Simulation summary

CaSrO4 (I422), -1.5% uniaxial strain along [001] by r²SCAN => E(ε) − E(0) 1.997 meV/atom, uniaxial stress σ (positive in tension) -3.394 GPa
CdPb₂Br₆ (P3m1, no. 156) by PBE0@PBE => computed electronic band gap 3.85 eV
Ti2NbN3 (Immm), +2.25% biaxial strain in the (001) plane by r²SCAN => DOS within ~0.2 eV of EF 0.420 states/eV per atom, E(ε) − E(0) 16.90 meV/atom, avg. in-plane stress (+ = tension) 12.07 GPa
Co₂CaO₄ (Pnma, no. 62), uniaxial [100] strain of -1% by HSE => computed electronic band gap 3.49 eV
Mn₂MoSi (Fm-3m, no. 225) by GGA-PBEsol => lowest optical phonon frequency at Γ (imaginary shown as negative) 205.8 cm⁻¹
TaWTe₄, 2D form, -0.75% in-plane biaxial strain by MACE-MPA-0 (machine-learned potential) => E(ε) − E(0) 1.249 meV/atom, mean in-plane 2D stress (positive = tensile) -0.711 N/m
In4Te2SeS (P3m1) by PBE+D3(BJ) => ΔHf -0.38 eV atom⁻¹
Zn₃Cd₂S₄Se (R3m, no. 160) by GGA-PBEsol => ΔHf -0.69 eV atom⁻¹
MoNbS₄ (P-6m2, no. 187), 0.5 GPa by optB88-vdW => volume per atom 18.9 Å³ per atom
A-type Lu2O3 (P-3m1), -1.5% biaxial strain in the (0001) plane by PET-OMat-S (machine-learned potential) => E(ε) − E(0) 5.905 meV/atom, avg. in-plane stress (+ = tension) -5.056 GPa
In₂Sc₃Sr₃C₂ (P-4m2, no. 115) by PET-OMat-S (machine-learned potential) => lowest optical phonon frequency at Γ (imaginary shown as negative) -290.2 cm⁻¹
TaSi4C5 (Imm2) by r²SCAN => computed electronic band gap 0.00 eV
CsAu3O2 (P-3m1) by vdW-DF-cx (remark: doubtful: it relaxed to a cell whose proportions differ from the given one's by over 8%) => volume per atom 22.1 Å³ per atom
HfWO4 (Pc), +3% uniaxial strain along [001] by r²SCAN => computed electronic band gap 0.00 eV
NiLi₂As₂O₇ (Imma, no. 74) by PBE+U => ΔHf -1.83 eV atom⁻¹
W₂SSe₃ (P3m1, no. 156), uniaxial [1-100] strain of +0.5% by SevenNet-l3i5+D3(BJ) (machine-learned potential) => volume per atom 19.3 Å³ per atom
KScAg4O4 (I-4m2) by mBJ (remark: doubtful) => me* 0.54 m₀
Ni2Cu5 (C2/m), +2.4% biaxial strain in the (001) plane by GGA-PBEsol => DOS within ~0.2 eV of EF 0.540 states/eV per atom, E(ε) − E(0) 8.148 meV/atom, avg. in-plane stress (+ = tension) 4.561 GPa
CuAu-ordered Ga₂AsSb (P-4m2, no. 115) by MACE-MPA-0 (machine-learned potential) => second-order elastic constant C44 39.05 GPa, ν_VRH 0.271, HV (empirical estimate) 4.146 GPa, speed of sound (longitudinal, polycrystalline) 4.093 km/s, S-wave velocity of the polycrystalline material 2.293 km/s, Debye temperature derived from elastic moduli 254.1 K
TiHfN (Cmmm, no. 65), biaxial ε∥ = -1%, (100) plane by GGA-PBEsol => DOS within ~0.2 eV of EF 0.447 states/eV per atom, E(ε) − E(0) 4.804 meV/atom, avg. in-plane stress (+ = tension) -5.292 GPa
B₇N₆Sb (I-4m2, no. 119) by GGA-PBEsol => computed electronic band gap 0.00 eV
Ge₂Sb₂Te₅ (Cm, no. 8), under uniaxial strain of +2.4% in the [001] direction, other dimensions fixed by PET-OMat-S (machine-learned potential) => E(ε) − E(0) 2.837 meV/atom, uniaxial stress σ (positive in tension) 1.101 GPa
cubic perovskite TiPbO₃, 12 GPa by r²SCAN => me* 0.67 m₀
Fe5Ni (P-6m2), on the lattice of Ru5Ni by GGA-PBE => DOS within ~0.2 eV of EF 1.464 states/eV per atom, spin polarization near the Fermi level -77.00 %, maximum local spin moment 2.766 Bohr magnetons